{"formula": "Ba3Lu2WO9", "sg": "P-3m1", "xc": "r²SCAN + SOC", "VB spin splitting [meV]": 0.00, "spin-splitting parameter α of the valence band [eV Å]": 0.00, "conduction-band split-off energy [eV]": 0.38, "conduction band spin-splitting energy [meV]": 0.00, "spin-splitting coefficient α_CB [eV Å]": 0.00}
{"formula": "Li2RuF6", "sg": "P4_2/mnm", "xc": "r²SCAN", "Néel point [K]": 1.2, "T_MFA [K]": 3.3, "θ_CW [K]": -6.3, "spin-wave bandwidth [meV]": 1.2, "maximum spin-wave velocity [km/s]": 0.56}
{"formula": "Hf3Zr3CrBi2", "sg": "P-62m", "xc": "r²SCAN", "saturation magnetisation μ_0M_s [T]": 0.15, "P(E_F) [%]": 20}
{"formula": "Ni3Co3Te8", "sg": "R-3m", "xc": "r²SCAN", "B_0 [GPa]": 89}
{"formula": "LaYMgZn", "sg": "P4mm", "xc": "r²SCAN", "per-atom electron population of the occupied La(5d) states": 2.7, "lanthanum 5d band centre (filled states only, Fermi level at zero) [eV]": -1.25, "per-atom electron population of the occupied La(4f) states": 0.1, "lanthanum 4f band centre (filled states only, Fermi level at zero) [eV]": -0.77, "per-atom electron population of the occupied Y(4d) states": 2.5, "yttrium 4d band centre (filled states only, Fermi level at zero) [eV]": -1.36}
{"formula": "K2CeHgS4", "sg": "P2/m", "xc": "r²SCAN+rVV10", "average electron effective mass [mₑ]": 42.00}
{"formula": "SrSeF6", "sg": "Fm-3m", "xc": "r²SCAN shifted to the HSE06 gap", "direct optical absorption onset E_onset at 10 μm⁻¹ [eV]": 6.03, "coefficient of direct absorption for 589 nm light [per μm]": 0.00, "ideal solar cell efficiency for a 0.5 μm thick absorber with direct absorption only [%]": 0.0}
{"formula": "SmFe3(BO3)4", "sg": "R32", "xc": "r²SCAN+U", "elastic modulus c11 [GPa]": 333, "elastic modulus c12 [GPa]": 191, "elastic modulus c13 [GPa]": 111, "elastic modulus c33 [GPa]": 212, "elastic modulus c44 [GPa]": 50.3, "elastic modulus c14 [GPa]": 28.9}
{"formula": "CrCo5", "sg": "Cm", "xc": "r²SCAN", "plasma frequency ω_p [eV]": 4.61, "square root of the mean-square Fermi velocity [×10⁵ m/s]": 3.19, "resistivity–mean free path product (ρλ) [×10⁻¹⁶ Ω m²]": 8.02, "ω_p,min [eV]": 3.80, "largest principal plasma frequency [eV]": 5.07, "electrical resistivity times electron mean free path (ρ·λ) for transport along the best axis [×10⁻¹⁶ Ω m²]": 6.34}
{"formula": "BaMgS2", "sg": "P4/nmm", "xc": "r²SCAN+rVV10", "per-atom electron population of the occupied Ba(5p) states": 6.0, "barium 5p band centre (filled states only, valence band top at zero) [eV]": -12.65, "per-atom electron population of the occupied S(3p) states": 5.5, "sulfur 3p band centre (filled states only, valence band top at zero) [eV]": -1.91}
{"formula": "Ba2NpTiO6", "sg": "Fm-3m", "xc": "r²SCAN", "density of states effective mass for electrons [mₑ]": 6.0, "CB effective density of states at 300 K [per cm³]": 3.7e+20, "energy separation to the next conduction band of the same spin [eV]": 0.00, "effective mass of holes [mₑ]": 5.6, "hole DOS effective mass [mₑ]": 8.2, "N_v at 300 K [per cm³]": 5.9e+20}
{"formula": "AgSnAsSe3", "sg": "P2_1/m", "xc": "r²SCAN+rVV10", "electron effective mass along [010] [mₑ]": 0.16, "effective electron mass at 9° to the c direction [mₑ]": 0.57, "m_e* (9° from a*) [mₑ]": 0.90}